First-principles data

According to r2SCAN ΔSCF on HSE06 geometries, an O atom (bonded to 1 Hf at 2.02 Å and 2 In at 2.08 to 2.19 Å; 0.3 Å into the amorphous HfO2 from the interface) in a stack of HfO2-covered, indium-terminated InP(001) (remark: atoms' shifts narrowly missed their lab check; one small model of the interface) has an oxygen 1s binding energy minus its average over the interior of the amorphous HfO2 layer of 0.05 eV. At the LAK ΔSCF on r2SCAN geometries level, an O atom (of a hydroxyl; neighbours Zn at 1.99 Å (which has 4 O), In at 2.17 Å (6 O), In at 2.45 Å (6 O); H at 1.006 Å; 1.01 Å from the defect) at interstitial H (charge -1; as a hydroxyl; nearest metals Ga at 2.5 Å, Zn at 2.6 Å, Zn at 2.7 Å, In at 2.7 Å and Zn at 2.8 Å) in a-InGaZnO4 (cooling rate 270 K/ps) (remark: a learned potential made the glass; it may ionize in a larger cell; metals trap two of the electrons, and in HSE06 such forms are almost never as stable as charge +1; includes a lasting rearrangement of the glass; without the cell's charged background, about 0.2 eV higher per unit of positive charge) shows an O 1s binding energy relative to the average for oxygen in the defect-free film of 0.53 eV. According to r2SCAN ΔSCF on r2SCAN+rVV10 geometries, an O atom (bonded to C, and to 2 Hf of the surface) of intact adsorbed MeCHO on amorphous HfO2 with 6.7 OH per nm² (coverage 0.84 per nm²) (remark: not checked against measurements; one small patch, and a learned potential made the glass; a bond of the surface opens) has a core-level O 1s binding-energy shift (relative to O bonded to C in gaseous MeCHO) of -2.53 eV, an initial-state part of the O 1s shift (relative to O bonded to C in gaseous MeCHO) of -0.35 eV and a final-state (screening) part of the O 1s shift (relative to O bonded to C in gaseous MeCHO) of -2.18 eV. At the PBEsol ΔSCF on r2SCAN+rVV10 geometries level, an O atom (in Cl3MoO; bonded to Mo) of the adsorbed product of the step O-H* + MoOCl4 → O-MoOCl3* + HCl on hydroxylated (0001) surface of α-Al2O3 with a bridging OH density of 15.3 nm⁻² (adsorbed at an areal density of 0.73/nm²) (remark: not checked against measurements; the product may have lower forms; less sure, as electrons probably drifted into a level that the hole pulls down) shows a ΔE_B(O 1s) relative to Mo-bonded O in MoOCl4 gas of -4.02 eV.